Task: estimate the r2SCAN+rVV10 result for Fd-3m Gd<sub>2</sub>Sn<sub>2</sub>O<sub>7</sub>(110) on top of Pna2<sub>1</sub> LiB<sub>3</sub>O<sub>5</sub>(100).
Answer: work of separation per unit area 1.03 J m⁻², minimum distance across the interface d<sub>min</sub> 1.43 angstrom and interfacial dipole energy -1.23 eV

Task: estimate the r2SCAN+rVV10 result for I4/mmm MoSi<sub>2</sub>(101) on top of R-3c Ba<sub>3</sub>W<sub>2</sub>O<sub>9</sub>(11-20) (remark: this method failed a lab check: work of separation).
Answer: work of separation per unit area 0.67 J m⁻²

Q: What does r2SCAN+rVV10 give for Pb(001) on Ti5Si3(10−10) (Mn5Si3 structure)?
A: The interface separation energy is 1.53 J m⁻², the work of adhesion (capped at twice the metal surface energy) is 0.93 J m⁻², the contact angle (CA) is 0 degrees and the interfacial spacing d is 2.14 angstrom.

Task: estimate the r2SCAN+rVV10 result for Fm-3m ZrN(100) on top of Fm-3m PbS(100) (remark: this method failed a lab check: work of separation).
Answer: work of separation per unit area 0.91 J m⁻²